Computed values

Formula & Symmetry & Functional & Effective mass of electrons [m_e] \\
\hline
Y$_{2}$O$_{3}$ & R$\bar{3}$c & r²SCAN & 0.57 \\
Rb3MgCd2Cl9 & P-3m1 & r2SCAN+rVV10 & 0.33 \\
SrRuOsO$_{6}$ & P312 & r²SCAN & 5.30 \\
AgGaGeS$_{4}$ & I$\bar{4}$ & r²SCAN & 0.33 \\
Sr$_{2}$BiGaO$_{6}$ & P2$_{1}$/c & r²SCAN & 0.59 \\
Ba$_{2}$Ag$_{2}$TeSeF$_{2}$ & P4mm & r²SCAN & 0.35 \\
Nd7VO4Se8 & Pbam & r²SCAN & 16.00 \\
C$_{9}$H$_{16}$O & P3$_{1}$ & r2SCAN+rVV10 & 4.00 \\
La$_{2}$MgO$_{2}$Se$_{2}$ & P$\bar{4}$m2 & r²SCAN & 0.72 \\
C13H10FNO4S & Pc & r2SCAN+rVV10 & 5.00 \\
C10H12Cl2CuO6 & C2/c & r2SCAN+rVV10 & 3.40 \\
La$_{2}$SnSe$_{4}$ & C2/m & r2SCAN+rVV10 & 0.66 \\